First-principles data

Nb2MoIrO8 [No. 44] | r2SCAN | near-Fermi-level density of states (DOS, window half-width ≈ 0.4 eV): 0.169 states/eV per atom | spin polarisation near the Fermi level: 48.00 % | largest atomic spin magnetic moment: 0.810 Bohr magnetons
Pd4Mg3Al [No. 123], P4/mmm-ordered, unlike-pair fraction 33% | mBEEF | near-Fermi-level density of states (DOS, window half-width ≈ 0.4 eV): 0.350 states/eV per atom
In2Sb2B3N7 [No. 44] | r2SCAN | near-Fermi-level density of states (DOS, window half-width ≈ 0.4 eV): 0.140 states/eV per atom
Sr2PdPt5Al4 [No. 65] | HSEsol (remark: doubtful) | near-Fermi-level density of states (DOS, window half-width ≈ 0.4 eV): 0.198 states/eV per atom
SrCuF4 [No. 63] | r2SCAN | near-Fermi-level density of states (DOS, window half-width ≈ 0.4 eV): 0.320 states/eV per atom
TaNb2Mo8 [C2/m], +1% biaxial strain in the (001) plane | r2SCAN | near-Fermi-level density of states (DOS, window half-width ≈ 0.4 eV): 0.499 states/eV per atom | strain-induced change in total energy: 3.366 meV/atom | average of the two in-plane principal stresses (tension taken as positive): 3.425 GPa
Ta2Nb4As3Bi3 [No. 8], ε_biax = -1.5% in the (100) plane | PBEsol | near-Fermi-level density of states (DOS, window half-width ≈ 0.4 eV): 0.409 states/eV per atom | strain-induced change in total energy: 7.030 meV/atom | average of the two in-plane principal stresses (tension taken as positive): -3.735 GPa
VMo4S4Se6 [No. 156] | MGGAC | near-Fermi-level density of states (DOS, window half-width ≈ 0.4 eV): 0.495 states/eV per atom | spin polarisation near the Fermi level: 20.46 % | largest atomic spin magnetic moment: 1.262 Bohr magnetons
CoNiSi [No. 62], at 15 GPa | PBEsol | near-Fermi-level density of states (DOS, window half-width ≈ 0.4 eV): 0.732 states/eV per atom
Pt3Pd2In [No. 70], at 7.5 GPa | r2SCAN | near-Fermi-level density of states (DOS, window half-width ≈ 0.4 eV): 0.766 states/eV per atom
FeCo2Ni9 [No. 123] | optPBE-vdW | near-Fermi-level density of states (DOS, window half-width ≈ 0.4 eV): 1.302 states/eV per atom | spin polarisation near the Fermi level: -71.27 % | largest atomic spin magnetic moment: 2.810 Bohr magnetons
CrWRh10 [No. 8], at the lattice parameters of CrWCo10 | HSE06 | near-Fermi-level density of states (DOS, window half-width ≈ 0.4 eV): 0.554 states/eV per atom
HfNb6C2N5 [No. 44] | TM | near-Fermi-level density of states (DOS, window half-width ≈ 0.4 eV): 0.416 states/eV per atom
ordered TiW0.5Mo0.5Co4 [No. 156] | r2SCAN+rVV10 (remark: doubtful) | near-Fermi-level density of states (DOS, window half-width ≈ 0.4 eV): 1.086 states/eV per atom | spin polarisation near the Fermi level: -34.84 % | largest atomic spin magnetic moment: 1.759 Bohr magnetons
Sn3CuAg2 [No. 167] | WC | near-Fermi-level density of states (DOS, window half-width ≈ 0.4 eV): 0.377 states/eV per atom
Y2Ru2O7 [Fd-3m], -2% biaxial strain in the (001) plane | r2SCAN (remark: doubtful: the average over energy may be far from the value at the Fermi level itself, and can even change the other way) | near-Fermi-level density of states (DOS, window half-width ≈ 0.4 eV): 0.239 states/eV per atom
V2NiRu7Si6 [No. 42], -2.25% biaxial strain parallel to (001), zero out-of-plane strain | PBEsol | near-Fermi-level density of states (DOS, window half-width ≈ 0.4 eV): 0.533 states/eV per atom | strain-induced change in total energy: 26.18 meV/atom | average of the two in-plane principal stresses (tension taken as positive): -15.71 GPa
Ti2CuAl3 [P63/mmc] | PBEsol | near-Fermi-level density of states (DOS, window half-width ≈ 0.4 eV): 0.819 states/eV per atom | spin polarisation near the Fermi level: -6.06 % | largest atomic spin magnetic moment: 0.259 Bohr magnetons
SnCd2STe2 [C2/m] | r2SCAN | near-Fermi-level density of states (DOS, window half-width ≈ 0.4 eV): 0.129 states/eV per atom
VAu2 [Cmcm], +3.6% biaxial strain in the (010) plane | HSE06 | near-Fermi-level density of states (DOS, window half-width ≈ 0.4 eV): 0.339 states/eV per atom
W2Ru2Cu3Ni [Fmmm] | r2SCAN+rVV10 | near-Fermi-level density of states (DOS, window half-width ≈ 0.4 eV): 0.705 states/eV per atom
Au7Ni2In2 [No. 12], at the lattice parameters of Au7Ag2In2 | PBEsol | near-Fermi-level density of states (DOS, window half-width ≈ 0.4 eV): 0.795 states/eV per atom | spin polarisation near the Fermi level: -33.44 % | largest atomic spin magnetic moment: 0.391 Bohr magnetons
CaLaPt2Ni6B2 [P6/mmm], -2% biaxial strain in the (0001) plane | r2SCAN | near-Fermi-level density of states (DOS, window half-width ≈ 0.4 eV): 0.396 states/eV per atom | strain-induced change in total energy: 11.26 meV/atom | average of the two in-plane principal stresses (tension taken as positive): -6.880 GPa
Ta12RhAuSb2 [Pmm2], +0.8% biaxial strain in the (001) plane | r2SCAN | near-Fermi-level density of states (DOS, window half-width ≈ 0.4 eV): 0.769 states/eV per atom | strain-induced change in total energy: 3.168 meV/atom | average of the two in-plane principal stresses (tension taken as positive): 3.467 GPa